Simulation summary

Crystal, Space group, System, Functional, Remark, Result
a-Al2O3 between two TaN(001) contacts, -, Ta atom (bonded to 6 N at 2.15 to 2.29 Å; 2.0 Å into the electrode from the electrode's outer plane) in a stack, DFT-r2SCAN, "one small model of the interface; the stack has a lower, rebuilt form", Bader charge of Ta (ground state) 1.61 e
clean Ta(110), -, "surface Ta atom (bonded to 10 Ta, and to Cl and Hf of the adsorbate; 0.1 Å above the adsorbate-free surface's top heavy atom) beside the adsorbed product of the step HfCl4 → HfCl3* + Cl*, areal coverage of 0.81 per square nanometer", r2SCAN on r2SCAN+rVV10 geometries, the product may have lower forms, "Bader charge of Ta (ground state) 0.15 e; Bader charge of Ta (with the core hole, counting its charge) -0.62 e"
"Si(100)-(2×1), with one F on each dimer atom", -, "Ta atom (bonded to 5 Cl, and to F of the surface) of intact adsorbed TaCl5, coverage 0.85 per nm²", r2SCAN on r2SCAN+rVV10 geometries, "less sure, as electrons probably drifted into a level that the hole pulls down", "Bader charge of Ta (with the core hole, counting its charge) 2.19 e; adsorbate's gain of Bader electrons with the core hole (which overstates the charge transfer) 0.40"
Ta on free-standing pristine 1L 1H-MoS2 under +2% biaxial strain (tensile), -, as adsorbed, r2SCAN+rVV10, -, Bader charge of Ta 1.41 e; Hirshfeld moment of Ta 0.38 μB; net spin moment 1 μB; shortest Ta-S distance 2.24 Å; shortest Ta-Mo distance 2.51 Å
monoclinic HfO2, P21/c, "S on O's site next to Ta on Hf's site, charge +1, on the O site with 3 Hf at 2.04 to 2.14 Å, atom: Ta with 6 O at 1.95 to 2.25 Å and 1 S at 2.32 Å, part of the defect", DFT-r2SCAN, -, Bader charge of Ta (ground state) 2.80 e
monoclinic ZrO2, P21/c, "Ga on Zr's site next to Ta on Zr's site, charge 0, atom: Ta with 7 O at 1.94 to 2.28 Å, part of the defect", DFT-r2SCAN, -, Bader charge of Ta (ground state) 2.94 e
"bare, distorted (100) surface of cubic TaN", -, "surface Ta atom (bonded to 5 N, and to Cl of the adsorbate; 0.5 Å below the adsorbate-free surface's top heavy atom; one of 4 alike) beside reacted GeCl4 (split into Cl2Ge (on Ta) and 2 × Cl (on Ta)), areal coverage of 0.65 per square nanometer", r2SCAN on r2SCAN+rVV10 geometries, "the thin slab distorts; the surface is metastable, as it has a lower form; other products may be lower", "Bader charge of Ta (ground state) 2.02 e; Bader charge of Ta (with the core hole, counting its charge) 1.51 e; range of the initial-state Ta 4f7/2 shifts over the like atoms (highest less lowest) 0.16 eV"
cubic TiN, Fm-3m, "decohesion at a (100) layer of tantalum atoms substituting for titanium, Ta at 2.79 atoms per nm² = 1 per 4 primitive cells of the plane, no net charge, cut between atomic planes spaced 2.12 Å, Ti+N on both sides, relaxed cleaved surface carrying Ta", DFT-r2SCAN, -, Bader charge of Ta 2.12 e; shortest Ta-N distance 1.998 Å; height of Ta above the outermost host atom -0.22 Å
an extra Ta atom in amorphous SiO2, -, "charge +1, mean over cells' lowest sites", DFT-r2SCAN, a learned potential made the glass, Bader charge of Ta 2.20 e; net spin moment 0.5 μB